Calculated properties

Q: What does DFT (LDA) give for Cs2NaP [P63/mmc, #194] (remark: doubtful: it relaxed to a cell whose proportions differ from the given one's by over 8%)?
A: The energy of formation is -0.3 eV per atom.

Task: estimate the SevenNet-l3i5 (machine-learned potential) result for AgTlRuF6 [F-43m, #216].
Answer: energy of formation -1.6 eV per atom

Task: estimate the mBEEF result for V4Mn5O12 [C2/c, #15] (remark: doubtful: it includes the strain energy of another functional's geometry).
Answer: energy of formation -2.3 eV per atom

Task: estimate the MACE-MPA-0 (machine-learned potential) result for Li3Dy [Fm-3m, #225].
Answer: energy of formation 0.2 eV per atom

Task: estimate the DFT (PBEsol) result for Ba2TlNbO6 [R-3, #148].
Answer: energy of formation -2.4 eV per atom

Q: What does DFT (PBEsol) give for Nb7C2N5 [Immm, #71] (ordered, space group Immm, 29% unlike pairs)?
A: The energy of formation is -1.1 eV per atom.

Q: What does DFT (r2SCAN) give for Sr2Ti2P2OF2 [I4/mmm]?
A: The energy of formation is -2.7 eV per atom.

Task: estimate the DFT (LDA) result for K2SrSb2O7 [I4/mmm, #139] (remark: doubtful: it includes the strain energy of another functional's geometry).
Answer: energy of formation -2.1 eV per atom

Task: estimate the SG4 result for ZnGe3C2 [P3m1, #156].
Answer: energy of formation 0.8 eV per atom

Q: What does DFT (PBEsol) give for TiOF2 [P4/mmm, #123]?
A: The energy of formation is -3.2 eV per atom.

Task: estimate the hybrid DFT (HSE06) result for Ge3SbO4F3 [P1] (remark: doubtful: it includes the strain energy of another functional's geometry).
Answer: energy of formation -1.5 eV per atom

Q: What does hybrid DFT (HSE06) give for InAlW2O8 [P-3m1, #164]?
A: The energy of formation is -2.2 eV per atom.